Within PBEsol, Y$_{8}$FeSb$_{3}$Te$_{4}$ (space group R$\bar{3}$m) is found to have an average DOS within approximately ±0.4 eV of the Fermi level of 0.556 states/eV per atom.